First-principles data

r²SCAN gives amorphous TiB2 with one Ti atom replaced by Li (mean over sites) (remark: not checked against measurements; a learned potential made the glass; sites were chosen for an easy hop of the host's atom) a binding energy with an adjacent titanium vacancy, positive when binding is favorable of 0.00 eV.
r²SCAN gives amorphous Ti38B25N37 with one Ti atom replaced by Sb (mean over sites) (remark: not checked against measurements; a learned potential made the glass; some hops differ from the host atom's; sites were chosen for an easy hop of the host's atom) a binding energy with an adjacent titanium vacancy, positive when binding is favorable of 0.67 eV and a vacancy-hop activation energy relative to Ti self-diffusion (migration barrier difference minus binding energy) of -0.90 eV.
r²SCAN gives amorphous Ru50Ti50 with one Ti atom replaced by Mg (mean over sites) (remark: not checked against measurements; a learned potential made the glass; only 1 site gave a value; sites were chosen for an easy hop of the host's atom) a binding energy with an adjacent titanium vacancy, positive when binding is favorable of 0.01 eV and an E_m (hop into adjacent Ti vacancy) of 0.40 eV.
RPBE on r2SCAN geometries predicts that amorphous Ti35Al15N50 with one Ti atom replaced by Y (mean over sites) (remark: not checked against measurements; a learned potential made the glass; only 1 site gave a value; sites were chosen for an easy hop of the host's atom) has a binding energy with an adjacent titanium vacancy, positive when binding is favorable of 0.87 eV.